Computed values

| formula | symmetry | system | theory | formation energy per atom [eV/atom] |
|---|---|---|---|---|
| Sb0.25Bi1.75Se3 | Pnma | random alloy | r²SCAN+rVV10 | -0.4 |
| Sr2Cu | C2/m | - | r²SCAN+rVV10 | 0.0 |
| Cu₂ZrIn₀.₇₅Al₀.₂₅ | Fm3̄m | random alloy | DFT-r2SCAN | -0.3 |
| monoclinic CaNb₂O₃(PO₄)₂ | C2/c | - | DFT-r2SCAN | -2.9 |